O interstitial at the asymmetric Σ27 (1 -4 1)/(-11 -4 5) grain boundary in fcc Cu (35.4° misorientation), site no. 1 of 91 in order of increasing energy from a machine-learning potential, 1.23 solutes per nm²; RPBE (remark: not checked against measurements); segregation energy E_seg, referenced to the lowest-energy site in bulk Cu (negative means segregation is favorable) -1.12 eV